Computed values

When Co5IrWTa (space group Amm2, no. 38) is calculated with r²SCAN+rVV10, the formation energy is -0.08 eV per atom.
We ran SCAN+rVV10 on Mg2C (space group Fm-3m, no. 225) (uniaxial strain ε = +2% along [111]) and found that its atomic volume is 13.2 Å3/atom.
When TiScNO2 (space group Imma, no. 74) is calculated with DFT (r2SCAN), the formation energy is -2.79 eV per atom.
When Ca3GeO5 (space group P-43m) (-1.5% biaxial strain in the (001) plane) is calculated with DFT (r2SCAN) (remark: doubtful), the directional harmonic mean hole mass ⟨1/mh*⟩⁻¹ is 1.989 m₀.